r2SCAN run on YVGe [P4/nmm] finished: volume = 19.4 Å³ per atom
r2SCAN run on In4GaTe3Se2 [R-3m] finished: volume = 27.2 Å³ per atom
MACE-MPA-0 (machine-learned potential) run on CdGa2SnO6 [C2/c] finished: volume = 14.4 Å³ per atom
PET-OMat-S (machine-learned potential) run on BaCaNi4Ge2 [P-6m2] finished: volume = 19.3 Å³ per atom